Simulation summary

crystal	space group	case	functional	remark	surface formation energy [J m-2]
Ta2Mn	I4/mmm	(001) surface, 14.5 Å film	r2SCAN+rVV10	-	3.7
monoclinic SnSi$_8$C(010) surface	Cm, no. 8	d$_{slab}$ = 3.7 Å	DFT (r2SCAN)	-	1.0
hexagonal Sc$_6$ZnBi$_2$(10-10) surface	P-62m, no. 189	d$_{slab}$ = 13.5 Å	hybrid DFT (HSE06)	doubtful: it includes the strain energy of another functional's geometry	1.1
alpha-cristobalite GeO2	P41212	(100) surface, 10.0 Å film	TM	doubtful: it includes the strain energy of another functional's geometry	0.4
rhombohedral Ag$_5$Al$_2$(10-11) surface	R-3m, no. 166	d$_{slab}$ = 7.5 Å	SevenNet-0 (machine-learned potential)	doubtful: the cells may differ in a second way, such as a distortion that only some of them made, so their differences needn't come from the stated change	0.8
rhombohedral HgGa$_4$P$_4$Se(11-20) surface	R3m, no. 160	d$_{slab}$ = 5.8 Å	PET-OMat-S (machine-learned potential)	-	0.6
Y2IrSi	Amm2	(010) surface, 4.1 Å film	hybrid DFT (HSE06)	doubtful: it includes the strain energy of another functional's geometry	1.4
orthorhombic Sc$_6$Ir$_5$Pt(010) surface	Cmmm, no. 65	d$_{slab}$ = 13.3 Å	DFT (r2SCAN)	-	2.1
tetragonal Ti$_2$Pt$_2$InBi(110) surface	I-42d, no. 122	d$_{slab}$ = 6.6 Å	r2SCAN+SOC	doubtful: it includes the strain energy of another functional's geometry	1.6
triclinic HgTl$_4$S$_2$(100) surface	P-1, no. 2	d$_{slab}$ = 3.9 Å	r2SCAN+SOC	doubtful: it includes the strain energy of another functional's geometry	0.2
hexagonal Rh$_2$Sn$_3$(11-20) surface	P6$_3$/mmc, no. 194	d$_{slab}$ = 6.3 Å	DFT (r2SCAN)	-	1.1
trigonal InAlPSb(11-20) surface	P3m1, no. 156	d$_{slab}$ = 4.2 Å	PBEsol+D3(BJ)	doubtful: it includes the strain energy of another functional's geometry	0.7